Computed values

## non-crystalline In–Ga–Zn oxide with [In]:[Ga]:[Zn] = 3:1:1, In atom (bonded to 5 O; to 6 O without the defect; 3.78 Å from the defect) at an O vacancy holding one H (charge +1; as H on metal; the missing O was bonded to 3 In and 1 Ga; nearest metals Ga at 1.7 Å, In at 2.3 Å, In at 2.6 Å, In at 2.7 Å and In at 3.3 Å)
r²SCAN results
remark: such values missed their lab check, which had only other elements; a learned potential made the glass
¹¹⁵In C_Q: 223 MHz
asymmetry η_Q of the quadrupole coupling tensor: 0.71

## quartz (SiO2) (P3221), native oxygen interstitial adjacent to interstitial hydrogen, charge 0, C1 symmetry
PBEsol at r2SCAN's lattice results
H···O distance from the defect H atom to the nearest acceptor it points toward: 1.833 Å
O–H bond length at the defect: 0.994 Å

## non-crystalline InGaZnO4, O atom (bonded to 1 In and 2 Ga; 3.14 Å from the defect) at an O vacancy (charge 0; the missing O was bonded to 2 In and 1 Ga; nearest metals In at 1.4 Å, Ga at 1.7 Å, In at 2.2 Å, Ga at 3.7 Å and Ga at 3.7 Å)
LAK on r2SCAN geometries results
remark: such values missed their lab check; a learned potential made the glass
¹⁷O NMR quadrupolar coupling parameter C_Q: 4.70 MHz

## CO2 adsorbed on hydroxylated rutile SnO2(110), with 4.7 terminal OH and 4.7 bridging OH per nm², coverage 0.78 per nm², intact
r2SCAN+rVV10 results
shortest donor-H-to-acceptor distance in O-H···O hydrogen bonds from the surface: 2.27 Å
largest change in d(C–O) from the free to the adsorbed molecule: 0.002 Å